Task: estimate the DFT (r2SCAN) result for a (20-3)-oriented surface of Fe7Al (space group C2/m, #12).
Answer: E_surf 2.37 J/m²

Task: estimate the DFT (r2SCAN) result for a (100)-oriented surface of ScMoO4F (space group Pnma, #62).
Answer: E_surf 0.40 J/m²

Q: What does DFT (r2SCAN) give for a (011)-oriented surface of CdFeO3 (space group Pnma, #62)?
A: The E_surf is 1.00 J/m².

Q: What does r2SCAN+rVV10 give for a (331)-oriented surface of VCoSb (space group F-43m, #216)?
A: The E_surf is 1.63 J/m².

Q: What does DFT (r2SCAN) give for a (131)-oriented surface of Ti3BO (space group Cmcm, #63)?
A: The E_surf is 2.29 J/m².

Q: What does DFT (r2SCAN) give for the (10-1) surface of Mn2SiO5 (space group C2/c)?
A: The E_surf is 1.11 J/m².

Task: estimate the DFT (r2SCAN) result for the (0001) surface of HfZr3Re6Zn2 (space group P3m1).
Answer: E_surf 1.56 J/m²

Q: What does DFT (r2SCAN) give for a (110)-oriented surface of SmCo2Be2 (space group I4/mmm, #139) (remark: perhaps lowered by a distortion)?
A: The E_surf is 1.62 J/m².